Simulation summary

DFT-PBEsol gives ordered Sn0.2Ge0.8S (C2/m) a theoretical density of 4.748 g/cm³, an avg. NN distance rNN of 2.628 Å, a cell parameter a of 12.72 Å, a unit-cell parameter b of 3.826 Å, a lattice constant c of 9.412 Å and a lattice angle β of the conventional cell of 119.6 °.

MACE-MPA-0 (machine-learned potential) gives InMnPd6 (Cmcm) a S-wave velocity of the polycrystalline material of 2.132 km/s and a Debye temperature ΘD from the average sound velocity of 283.0 K.

PET-MAD-S 1.6 (machine-learned potential) predicts that Zn6SSeTe4 (Cm) has a frequency of the lowest Γ-point optical mode (negative values denote imaginary frequencies) of 41.76 1/cm.

M06-SX gives Fr2H4Ni (I4/mmm) a calculated minimum direct band gap of 3.024 eV.

MACE-MPA-0 (machine-learned potential) predicts that Ge2LaRu2Sr (P4mm) (remark: without LO-TO splitting) has a highest Γ-point phonon frequency of 219 1/cm.

hybrid DFT (HSE06) gives AgMnTe2Tl (F222) a calculated band gap of 1.24 eV.

DFT-PBEsol gives Yb2O2Te (P-3m1) (at 3 GPa) a stiffness matrix element C33 of 237.0 GPa, a stiffness matrix element C44 of 85.20 GPa, a Poisson's ratio (Voigt–Reuss–Hill average) of 0.265, a vL (polycrystal) of 4.784 km/s, a S-wave velocity of the polycrystalline material of 2.706 km/s and a Debye temperature ΘD from the average sound velocity of 348.5 K.

DFT (r2SCAN) gives GaNbO4 (C2/m) (under uniaxial strain of +1.5% in the [100] direction, other dimensions fixed) an E(ε) − E(0) of 2.203 meV atom⁻¹ and an applied uniaxial stress (σ > 0 for tension) of 3.888 GPa.

DFT-PBEsol predicts that GaIr4La2Si3 (P-4m2) has a V/N of 17.5 Å³ per atom.

PBEsol+U predicts that BaCrCuF6 (C2) has a calculated band gap of 1.21 eV.

B3PW91 gives Cs2O7U2 (C2/m) a calculated minimum direct band gap of 3.740 eV.

hybrid DFT (HSE06) gives In2BiSb (P21/m) (+1.5% biaxial strain in the (100) plane, other dimensions held) (remark: doubtful) a density of states within about 0.2 eV of the Fermi energy of 0.195 states/eV per atom.